DFT results

[r2SCAN meta-GGA] BaAgAl2 [R-3m]: magnetisation = 0.077 T, spin polarisation at Fermi level = -24 %
[r2SCAN meta-GGA] Fr2CaZn3F12 [R-3m]: magnetisation = 0.079 T, spin polarisation at Fermi level = -100 %
[r2SCAN+U] InGaUCl6 [P-31c]: magnetisation = 0.076 T
[r2SCAN meta-GGA] V3Mn2 [P4/mmm]: magnetisation = 0.029 T, spin polarisation at Fermi level = 8 %
[r2SCAN meta-GGA] Fe6NiGa2 [Immm]: magnetisation = 1.76 T, spin polarisation at Fermi level = -47 %
[r2SCAN meta-GGA] CoPt5Cu4 [P4/mmm]: magnetisation = 0.25 T, spin polarisation at Fermi level = -26 %
[r2SCAN+rVV10] SrGa2PaI8 [P2/m]: magnetisation = 0.023 T
[r2SCAN meta-GGA] Mg2ZrNi9 [R-3m]: magnetisation = 0.20 T, spin polarisation at Fermi level = -50 %
[r2SCAN meta-GGA] La2FeRu3 [R-3m]: magnetisation = 0.42 T, spin polarisation at Fermi level = -20 %
[r2SCAN+U] Ca8ZnCo3Si8O28 [P-4]: magnetisation = 0.057 T
[r2SCAN+U+rVV10] CsUVBr6 [P312]: magnetisation = 0.20 T
[r2SCAN+rVV10] RbPuTeBr2 [Cmcm]: magnetisation = 0.31 T